Computed values

tetragonal TiRh2Be in P4/mmm, #123 by r²SCAN -> atomic volume 12.7 Å^3/atom
triclinic PtAu2I2Cl2 in P-1, #2 by r2SCAN+rVV10 -> ΔE_f -0.23 eV/atom
hexagonal CrMnGaC in P6_3mc, #186 by GGA-PBE -> largest atomic magnetic moment 1.77 μ_B, net magnetization 0.52 T, absolute value of the spin polarization at E_F 91 %, E(lowest non-FM order) − E(FM) 8 meV per magnetic atom
Ti2SiO5 in I41/amd by r²SCAN -> atomic volume 11.6 Å^3/atom